PBE gives MoTi3C2Se2 (P3m1) a density of 6.43 g/cm³, an energy above competing phases of 63 meV/atom, a cohesive energy of 6.22 eV/atom and a states at Fermi level of 0.57 per eV per atom.

r2SCAN gives V4Ta4Ba11O31 (R-3m) a formation energy of -3.2 eV per atom.